Within r2SCAN, rhombohedral NbScN$_{2}$ (#160) is found to have a volume of 11 Å3/atom. Within PET-OMat-S (machine-learned potential), Zn2Si (Fm-3m) is found to have a volume of 17 Å3/atom.